Calculated properties

[hybrid DFT (HSE06)] orthorhombic ordered CdS0.6Te0.4 (space group Imm2, orthorhombic), (100) slab, 6.5 Å thin film: electron affinity (EA) = 3.65 eV
[hybrid DFT (HSE06)] tetragonal Na2HgSnSe4 (space group I-4, tetragonal), (100) slab, 10.1 Å thin film: electron affinity (EA) = 3.43 eV